Simulation summary

crystal; space group; functional; result
Na3BiMn2O6; No. 2; r2SCAN+U+rVV10; average volume per atom 12.1 Å3/atom
TcMnSb; No. 8; r²SCAN; "theoretical density 8.26 g cm⁻³; energy of cohesion 3.97 eV/atom; density of states at the Fermi energy 0.646 per eV per atom"
PbCoF8; Cmmm; r2SCAN+U; formation energy from the elements -1.85 eV/atom
Fr2ThBr6; No. 225; r2SCAN+rVV10; average volume per atom 38.9 Å3/atom